compound & space group & lab value & theory & result \\
\hline
SrPtCd & Pnma & - & r²SCAN & mass density 9.01 g/cm3; ΔE vs. competing phases -32 meV per atom; cohesive energy of the solid 3.60 eV per atom; density of states at the Fermi level 0.34 per eV per atom \\
ZrMo$_{2}$Al$_{4}$ & I4/mmm & - & r²SCAN & mass density 5.65 g/cm3; ΔE vs. competing phases 33 meV per atom; density of states at the Fermi level 0.46 per eV per atom \\
LiMgGe & Pmmn & - & r²SCAN & mass density 3.31 g/cm3; ΔE vs. competing phases 29 meV per atom; cohesive energy of the solid 2.72 eV per atom; density of states at the Fermi level 0.14 per eV per atom \\
Ag$_{2}$HgGeTeS$_{3}$ & Cm & - & r2SCAN+rVV10 & mass density 6.06 g/cm3; ΔE vs. competing phases 41 meV per atom; cohesive energy of the solid 3.08 eV per atom \\
SrZn$_{2}$As$_{2}$ & P-3m1 & - & r²SCAN & mass density 5.47 g/cm3; ΔE vs. competing phases -91 meV per atom; cohesive energy of the solid 2.91 eV per atom \\
Ti$_{2}$CdC MAX phase & - & - & PBEsol & mass density 6.28 g/cm3; ΔE vs. competing phases 18 meV per atom; density of states at the Fermi level 0.56 per eV per atom \\
MgZn3O4 & Cm & - & r²SCAN & mass density 4.99 g/cm3; ΔE vs. competing phases 25 meV per atom; cohesive energy of the solid 4.11 eV per atom \\
Sc$_{3}$Tc & P6$_{3}$/mmc & - & r²SCAN & mass density 4.84 g/cm3; ΔE vs. competing phases 138 meV per atom; cohesive energy of the solid 4.63 eV per atom; density of states at the Fermi level 0.63 per eV per atom \\
Pd$_{13}$Ge$_{2}$ & C2/m & - & r²SCAN & mass density 11.44 g/cm3; ΔE vs. competing phases 50 meV per atom; cohesive energy of the solid 4.27 eV per atom; density of states at the Fermi level 0.99 per eV per atom \\
Sc$_{2}$Zr$_{3}$N$_{4}$ & R-3m & - & r²SCAN & mass density 5.91 g/cm3; cohesive energy of the solid 6.73 eV per atom; density of states at the Fermi level 0.444 per eV per atom \\
BeSiSb2 & I-42d & - & r²SCAN & mass density 4.74 g/cm3; ΔE vs. competing phases 36 meV per atom; cohesive energy of the solid 3.35 eV per atom \\
LiBiSnTe$_{3}$ & P3m1 & - & r2SCAN+rVV10 & mass density 6.54 g/cm3; ΔE vs. competing phases 15 meV per atom; cohesive energy of the solid 3.01 eV per atom \\
KGaTe$_{2}$ & I4/mcm & - & r²SCAN & mass density 4.63 g/cm3; cohesive energy of the solid 2.90 eV per atom \\
K$_{2}$ZrGe$_{2}$O$_{7}$ & C2/c & - & r²SCAN & mass density 4.08 g/cm3; ΔE vs. competing phases -43 meV per atom; cohesive energy of the solid 5.35 eV per atom \\
Ta5Al3C & P63/mcm & - & r²SCAN & mass density 11.95 g/cm3; ΔE vs. competing phases 42 meV per atom; cohesive energy of the solid 6.87 eV per atom; density of states at the Fermi level 0.298 per eV per atom \\
Mg$_{2}$CdO$_{3}$ & P-3m1 & - & r2SCAN+rVV10 & mass density 5.53 g/cm3; ΔE vs. competing phases 53 meV per atom; cohesive energy of the solid 4.65 eV per atom \\
Ba$_{2}$PrGaSe$_{5}$ & Cmc2$_{1}$ & - & r2SCAN+rVV10 & mass density 5.41 g/cm3; ΔE vs. competing phases 17 meV per atom \\
Sr$_{2}$OsTaO$_{6}$ & C2/m & - & r²SCAN & mass density 8.43 g/cm3; ΔE vs. competing phases 97 meV per atom; cohesive energy of the solid 6.32 eV per atom; density of states at the Fermi level 0.26 per eV per atom \\
ordered Mg$_{0.5}$Cd$_{0.5}$Te & I-42d & - & r2SCAN+rVV10 & mass density 4.79 g/cm3; ΔE vs. competing phases 3 meV per atom; cohesive energy of the solid 2.81 eV per atom \\
ErNiSb$_{2}$ & P4/nmm & - & r²SCAN & mass density 8.97 g/cm3; ΔE vs. competing phases 75 meV per atom; density of states at the Fermi level 0.53 per eV per atom \\
TiSn2O4 & P42/mbc & - & r²SCAN & mass density 5.38 g/cm3; ΔE vs. competing phases 23 meV per atom; cohesive energy of the solid 5.43 eV per atom \\
Cu$_{3}$Ga & I4/mmm & - & r²SCAN & mass density 8.91 g/cm3; ΔE vs. competing phases 7 meV per atom; cohesive energy of the solid 3.73 eV per atom; density of states at the Fermi level 0.28 per eV per atom \\
Sn$_{2}$Te$_{5}$ & C2/m & - & r²SCAN & mass density 5.63 g/cm3; cohesive energy of the solid 2.65 eV per atom \\
lead zinc vanadate hydroxide (PbZnVO$_{4}$(OH)) & P2$_{1}$2$_{1}$2$_{1}$ & PbZnVO4(OH) (descloizite, Pnma): density = 6.2 g/cm³ (from specific gravity) & r2SCAN+U & mass density 6.21 g/cm3; ΔE vs. competing phases -35 meV per atom \\